* alpha-silicon nitride (space group P31c), Mg(i) defect: DFT-r2SCAN (remark: the guest may have taken a host atom's site; this charge state isn't settled) distance from the Mg atom to its nearest neighbour, N (charge -1) 1.92 Å, distance from the Mg atom to its nearest neighbour, N (charge -2) 1.94 Å, distance from the Mg atom to its nearest neighbour, N (charge -3) 1.94 Å, distance from the Mg atom to its nearest neighbour, N (charge -4) 1.97 Å